Calculated properties

## acetylacetonate dissociation acac* → CH$_3$C(O)CHC(CH$_2$)O* + H* on Al-terminated Ni$_2$Al$_3$(10$\bar{1}$1), acac: acetylacetonate
rev-vdW-DF2 results
length of the breaking C-H bond in the transition state: 1.68 angstrom
modulus of the imaginary harmonic frequency of the transition structure on a rigid slab: 818 cm-1
net Bader charge of the adsorbate at the transition state: -3.31 e
zero-point energy contribution to the forward activation barrier: -0.19 eV

## Zn$_7$MgSe$_8$ (space group #216), substitutional B on the Zn site, ordered alloy, 24g site with 4-fold Se coordination, mean distance 2.46 Å, atoms exchanged with the pure elemental phases
HSE06 results
remark: not checked against measurements
formation energy (E$_F$ = E$_g$/2): 2.54 eV
energetically most favorable charge state, Fermi level halfway between VBM and CBM: 1 e
defect formation energy at the valence band maximum (q = +1): 1.29 eV

## GaAs, interstitial Au atom, charge state +1, free-carrier scattering neglected, defect concentration 1 × 10²⁰ cm⁻³
r2SCAN + T-matrix and Boltzmann transport results
remark: this method missed its lab check on dopants that give free carriers; the defect's scattering is probably a little low
mean defect-induced phonon scattering rate at 0.5 THz: 0.22 ns⁻¹
mean defect-induced phonon scattering rate at 1 THz: 50 ns⁻¹
mean defect-induced phonon scattering rate at 1.5 THz: 53 ns⁻¹
mean defect-induced phonon scattering rate at 2 THz: 69 ns⁻¹
mean defect-induced phonon scattering rate at 3 THz: 72 ns⁻¹
mean defect-induced phonon scattering rate at 4 THz: 91 ns⁻¹

## adsorbate-free Cu(110) surface, ordered monolayer of the carboxylic acid C13H26O2 (R-COOH → RCOO* + ½ H2, R = dodecyl)
rev-vdW-DF2 results
remark: this kind of calculation missed its lab check
surface density that minimises the energy per adsorbed molecule (3.72, 4.46 and 5.58 compared): 4.46 molecules/nm²

## Ni at the Σ3 (111)[1-10] symmetric tilt grain boundary (coherent twin) in fcc Rh, 1.33 solute atoms per nm²
PBEsol results
remark: the same calculation in r2SCAN missed its lab check
min. E$_{seg}$, E(most stable segregation site) − E(most stable site in bulk Rh): -0.03 eV

## polar o-phase (Pca21) ZrO$_2$ (111) film with 6 layers of metal ions and vacuum on both sides, polar c axis, 1 OH⁻ and 1 H⁺ on the positive and negative faces respectively, doping 2 Al_Zr and 1 O vacancy per 46 Å², dopants at the negative-face surface cation layer
r2SCAN+rVV10 results
remark: not checked against measurements; includes a lasting rearrangement of the host
mean doping-induced bond-vector change in cation layer 1 from the positive polar face: 0.01 angstrom
mean doping-induced bond-vector change in cation layer 2 from the positive polar face: 0.01 angstrom
mean doping-induced bond-vector change in cation layer 3 from the positive polar face: 0.01 angstrom
mean doping-induced bond-vector change in cation layer 4 from the positive polar face: 0.04 angstrom
mean doping-induced bond-vector change in cation layer 5 from the positive polar face: 0.13 angstrom
mean doping-induced bond-vector change in cation layer 6 from the positive polar face: 0.73 angstrom

## the reaction Ru(cyclo[CCHCHCHCHCH])(chd)* → Ru(chd)* + cyclo[CCHCHCHCHCH]* on Ru(10-15), chd: 1,3-cyclohexadiene
harmonic transition-state theory on optB88-vdW//rev-vdW-DF2 results
remark: the same calculation in rev-vdW-DF2 missed its lab check on barriers; an adsorbate's ring lies on the surface, and has nearly left its metal
log₁₀ of the forward rate constant k$_f$ (s⁻¹) at 200 °C: -1.3
log₁₀ of the forward rate constant k$_f$ (s⁻¹) at 300 °C: 1.2
log₁₀ of the forward rate constant k$_f$ (s⁻¹) at 400 °C: 2.9

## Sn-substituted wurtzite ZnO (cation-site fraction 2.08%) with compensating cation vacancies (cation-site fraction 2.08%), relaxed lattice parameters and positions (zero stress), one Zn$_{46}$SnO$_{48}$ SQS, no configurational averaging
LDA results
remark: the same calculation in r2SCAN+rVV10 missed its lab check; the gap is narrow, which makes responses unsure
basal-plane high-frequency permittivity ε$_∞$,11, 3 ∥ c: 5.24
ε$_∞$ parallel to c: 5.18